Calculations on Ge3Si (space group P-4m2) with AM05 (remark: doubtful: it includes the strain energy of another functional's geometry) yield a formation energy of 0.0 eV per atom.
With LDA, we obtain for the (11-20) face of AlInO3 (space group R3c) (10.3 Å film) an electron affinity of 5.1 eV.
Calculations on a neutral missing Si atom (v_Si) (site 3 of 7) in GeSi7 (space group R3m) (32-atom cell, Si-rich) with rev-vdW-DF2 (remark: doubtful: it includes the strain energy of another functional's geometry) yield a formation energy E_f of 2.2 eV.
With r2SCAN+D3(BJ)-ATM, we obtain for a neutral Cu interstitial in InGaAlSb3 (space group Cm) (36-atom cell) a computed maximum bandgap in the neighbourhood of the Fermi energy of 0.591 eV and a computed HOMO-LUMO gap of 0.000 eV.
Calculations on beta-N4Sn3 with GGA-PBE yield a lattice constant a of 8.941 angstrom and a lattice constant c of 3.471 angstrom.
With MACE-MPA-0 (machine-learned potential), we obtain for Cd2MgO4Zn (space group Cmc21) a G_H of 27.97 GPa, a Young's modulus E in the Hill approximation of 76.91 GPa, an ω_max(Γ) of the simulation cell of 508.6 cm⁻¹, an excess enthalpy over a mechanical mixture of Cmc21 MgZn3O4 and Cmc21 MgCd3O4 of 5.872 meV atom⁻¹, a ν_VRH of 0.375 and a longitudinal sound velocity v_l (polycrystalline) of 5.074 km/s.
With GGA-PBE, we obtain for Ba substituting for La in LaYAl2O6 (space group R32) (1 in 4) a lattice constant a of 5.383 angstrom, a lattice constant c of 13.06 angstrom, an average bond length at the dopant site (3 nearest neighbors) of 2.561 angstrom and a relative variation of the volume per atom of 1.243 %.
With r²SCAN, we obtain for a neutral missing Ga atom (v_Ga) in Ga2Y (space group P6/mmm) (24-atom cell) a mean density of states in a window of roughly ±0.4 eV centred on E_F of 0.499 states/eV per atom.